DFT results

With r²SCAN+rVV10, we obtain for Y3ThP4 [Cmmm] an average volume per atom of 23 Å³ per atom.
Calculations on Pu2Ga [P63/mmc] with r2SCAN yield a minimum site-exchange energy of two unlike atoms of 1.15 eV.
Calculations on the (21-30) surface of Y3SiN2 [P63/mmc] with PBEsol yield a surface energy of 1.3 J/m2.
Calculations on MgHgSeS [R3m] with r2SCAN yield an average volume per atom of 26 Å³ per atom.
Calculations on ZrTi$_3$As$_4$ [P3m1] with r2SCAN yield a theoretical density of 6.14 g/cm³, an energy above the convex hull of competing phases of 8 meV/atom, an E$_{coh}$ of 5.01 eV/atom and a DOS at the Fermi level of 0.44 per eV per atom.
With r²SCAN+rVV10, we obtain for Nd$_2$AgSe [R$\bar{3}$m] a shear modulus μ of 25 GPa and a Young's modulus E of 67 GPa.
With r²SCAN+rVV10, we obtain for Cs2Mn3S4 [Ibam] a net spin moment of 0.0 μB/atom.
With r²SCAN+rVV10, we obtain for hexagonal Na$_3$Sb [P6$_3$/mmc] a calculated smallest direct band-gap energy E$_g$,dir of 0.98 eV. In experiments on it, the band gap is 1.1 eV (α).